derived from AMSET without the carriers' screening of phonons (r2SCAN's bands fitted to HSE06's, with spin-orbit coupling), and from the phonons' Boltzmann equation (r2SCAN+rVV10) gives beta-NaFeO2-type lithium gallium sulfide a maximum p-type thermoelectric figure of merit at 600 K (κL scaled from 300 K) of 0.0481.